Sr2NdPaS6 (P21/c) | r2SCAN+rVV10 shifted to the HSE06 gap (remark: 4f levels left out) | onset of direct absorption at 1 per μm: 3.33 eV | calculated onset above band gap: 0.17 eV | onset of direct absorption at 10 per μm: 3.47 eV | direct absorption at 589 nm: 0.00 per μm | efficiency of an ideal solar cell 0.5 μm thick by direct absorption: 2.2 %
HfPd6Sn (P4/mmm) | r2SCAN | states at the Fermi level: 0.19 per eV per atom
δ-WN (P-6m2) | r2SCAN | states at the Fermi level: 0.49 per eV per atom
Ag6OF4 (Cc) | r2SCAN shifted to the HSE06 gap | refractive index at 589 nm (at 37° from a): 2.47 | refractive index at 589 nm (at 49° from c): 2.98 | refractive index at 589 nm (along b): 2.82
nadorite (PbSbO2Cl) | r2SCAN | elastic constant (C11): 119 GPa | elastic constant (C12): 32.6 GPa | elastic constant (C13): 31.0 GPa | elastic constant (C22): 60.6 GPa | elastic constant (C23): 33.8 GPa | elastic constant (C33): 177 GPa
K2PbCu(NO2)6 (Fmmm) | r2SCAN | site moments (Cu): 0.54 μB
LaGa4 (I4/mmm) | r2SCAN | resistivity times mean free path along worst axis: 40.0 ×10⁻¹⁶ Ω m²
SrCoSbO5 (C2/c) | r2SCAN+U | largest spin moment within a sphere: 2.85 μB
PdAu2Zn (I4/mmm) | r2SCAN | electrons per atom (filled shells, Pd 4d): 9.5 | band centre from the Fermi level (filled shells, Pd 4d): -2.69 eV | electrons per atom (filled shells, Au 5d): 9.8 | band centre from the Fermi level (filled shells, Au 5d): -4.58 eV | electrons per atom (filled shells, Zn 3d): 10 | band centre from the Fermi level (filled shells, Zn 3d): -7.50 eV
Cu3Ga3Te4Se2 (Cc) | r2SCAN + spin-orbit coupling | r2SCAN gap with the coupling: 0.38 eV
Co4AuGa5 (P4/mmm) | r2SCAN (remark: elastically unstable) | elastic constant (C11): 227 GPa | elastic constant (C12): 126 GPa | elastic constant (C13): 136 GPa | elastic constant (C33): 203 GPa | elastic constant (C44): -8.6 GPa | elastic constant (C66): 90.5 GPa
CoMnS2 (P-4m2) | r2SCAN+rVV10 | log moment slope with log volume: 0.18 | hydrostatic bulk modulus: 23.1 GPa
Ni5Zn2Ga (I4/mmm) | r2SCAN | absorption of a small sphere in water (400 to 700 nm): 23 μm²/μm³ | absorption of a small sphere in water (700 to 1350 nm): 3.8 μm²/μm³
Cu2NiF5 (Cmcm) | HSE06 | sizes of the largest moments within atomic spheres (Ni): 1.74 μB | sizes of the largest moments within atomic spheres (Cu): 0.43 μB
Zn2P4O12·8H2O (P-1) | r2SCAN shifted to the HSE06 gap | refractive index at 589 nm (at 34° from b): 1.52 | refractive index at 589 nm (at 20° from a): 1.52 | refractive index at 589 nm (at 44° from c): 1.55
In2Po3 (Imm2) | r2SCAN+rVV10 | colour CIELAB (L*): 69 | colour CIELAB (a*): -1 | colour CIELAB (b*): 4 | colour CIELAB (C*): 4